DFT results

Cl<sub>5</sub>OTl<sub>2</sub>W (space group I4mm); r2SCAN+U+rVV10; per-atom electron population of the occupied Tl(6s) states: 2.0; centroid of the occupied Tl 6s PDOS (E<sub>VBM</sub> = 0): -3.37 eV; per-atom electron population of the occupied Tl(6p) states: 0.5; centroid of the occupied Tl 6p PDOS (E<sub>VBM</sub> = 0): -2.90 eV; per-atom electron population of the occupied W(5d) states: 3.6; centroid of the occupied W 5d PDOS (E<sub>VBM</sub> = 0): -4.04 eV
Cl<sub>6</sub>Hg<sub>3</sub>Se<sub>2</sub>U (space group C2/m); r2SCAN+rVV10; J<sub>s</sub>: 0.068 T
Br<sub>6</sub>LaPu (space group R-3); r2SCAN+rVV10; on-site magnetic moment m_Pu: 4.80 μ_B
BrI<sub>2</sub>Rb<sub>3</sub> (space group P-3m1); r2SCAN+rVV10; E above hull: 5 meV/atom; atomisation energy per atom: 2.94 eV/atom; crystal density: 3.58 g/cm3; SOC-corrected formation energy: -1.787 eV/atom
K<sub>3</sub>O<sub>8</sub>P<sub>2</sub>Sc (space group P-3); r2SCAN+SOC; spin splitting of the valence band: 0.00 meV; valence-band spin-splitting constant: 0.00 eV Å; spin-splitting energy ΔE (CB): 0.00 meV; SOC-induced spin-splitting parameter α (conduction band): 0.00 eV Å
C<sub>8</sub>H<sub>18</sub>Cu<sub>3</sub>N<sub>12</sub>O<sub>6</sub>S<sub>2</sub> (space group P-1); r2SCAN+rVV10; magnetic moment: 0.1 Bohr magnetons per atom
Ag<sub>2</sub>BiS<sub>4</sub>Y (space group P2/m); r2SCAN shifted to the HSE06 gap+SOC; real part of the refractive index at 589 nm with the electric field 6° off the a axis: 4.21; index of refraction at 589 nm almost perpendicular to the ab-plane: 4.81; b-axis refractive index at 589 nm: 4.84
Ca2UMoO6 (space group R3); r2SCAN+U; magnetic moment: 0.4 Bohr magnetons per atom